Q: What does rSCAN give for CoCuP₂Y (I4̄m2)?
A: The electronic density of states near the Fermi level (within about 0.2 eV) is 0.325 states/eV per atom.